DFT results

| compound | space group | system | method | remark | surface energy γ [J/m²] | measured |
|---|---|---|---|---|---|---|
| (11-20)-oriented hexagonal Ba2CuLiP2 surface | P-6m2, #187 | 6.4 Å thick film | DFT-r2SCAN | - | 0.8 | - |
| (11-20)-oriented hexagonal AsLa2Sb surface | P6_3/mmc, #194 | 4.4 Å thick film | DFT-r2SCAN | - | 0.8 | - |
| MnSe | P63/mmc | (11-20) surface, 5.6 Å film | PET-OMat-S (machine-learned potential) | not the ground state | 0.5 | - |
| In2Se | P-3m1 | (11-20) surface, 8.1 Å film | rMS-RPBEl | doubtful: it includes the strain energy of another functional's geometry | 0.1 | - |
| (11-20)-oriented trigonal BiCdCl6K surface | P312, #149 | 10.4 Å thick film | DFT-PBEsol | - | 0.2 | - |
| (100)-oriented orthorhombic CdMgSSe surface | Pmn2_1, #31 | 4.2 Å thick film | DFT-r2SCAN | - | 0.4 | - |
| TaNi2Ga | Fm-3m | (110) surface, 6.3 Å film | DFT-HSE06 | doubtful: it includes the strain energy of another functional's geometry | 2.2 | - |
| BaIr4In6 | I-42m | (100) surface, 10.5 Å film | MS-PBEl | doubtful: it includes the strain energy of another functional's geometry | 1.3 | - |
| (110)-oriented tetragonal PdTi surface | P4/mmm, #123 | 3.9 Å thick film | MACE-MPA-0 (machine-learned potential) | - | 1.7 | - |
| (010)-oriented orthorhombic Fe2HfSi2 surface | Pbcm, #57 | 10.4 Å thick film | SevenNet-l3i5 (machine-learned potential) | - | 2.3 | - |
| (100)-oriented orthorhombic TaTiW4 surface | Cmmm, #65 | 4.5 Å thick film | EAM (force field) | - | 2.1 | - |
| (110)-oriented tetragonal Fe3Mn surface | P4/mmm, #123 | 7.8 Å thick film | MACE-MPA-0 (machine-learned potential) | - | 2.5 | - |
| (010)-oriented monoclinic Ge2SeTe surface | Cm, #8 | 4.0 Å thick film | DFT-PBEsol | - | 0.3 | - |
| ceria (CeO2) | - | (111) slab, 12.5 Å thick film | DFT-r2SCAN | - | 0.9 | CeO2 (Fm-3m): mean surface energy = 1.16 J/m² (surface enthalpy, anhydrous surface, averaged over facets, calorimetry on nanoparticles) |
| (110)-oriented tetragonal GeP surface | I4mm, #107 | 10.0 Å thick film | HISS | doubtful: it includes the strain energy of another functional's geometry | 0.6 | - |
| Pd8Si2P | C2/m | (110) surface, 3.9 Å film | DFT-HSE06 | doubtful: it includes the strain energy of another functional's geometry | 1.4 | - |
| (100)-oriented monoclinic As3GaIn4P2 surface | C2, #5 | 14.0 Å thick film | PET-MAD-S 1.6 (machine-learned potential) | - | 1.0 | - |
| (001)-oriented monoclinic NiPt3Ta surface | C2/c, #15 | 8.9 Å thick film | DFT-HSE06 | doubtful: it includes the strain energy of another functional's geometry | 2.2 | - |
| (110)-oriented cubic AlCuNiZr surface | F-43m, #216 | 4.3 Å thick film | DFT-PBEsol | - | 1.9 | - |
| HfZrB4 | P6/mmm | (11-20) surface, 4.7 Å film | DFT-r2SCAN | - | 3.5 | - |
| CaLa2Ni4Ga2 | C2/m | (001) surface, 8.0 Å film | DFT-PBEsol | - | 1.1 | - |
| (010)-oriented orthorhombic CoPTi surface | Pnma, #62 | 5.3 Å thick film | r²SCAN+rVV10 | - | 3.1 | - |
| Co2AgAl | P3m1 | (11-20) surface, 4.0 Å film | EAM (force field) | - | 1.5 | - |
| (11-20)-oriented hexagonal GaNiTa surface | P-6m2, #187 | 6.2 Å thick film | DFT-r2SCAN | - | 2.3 | - |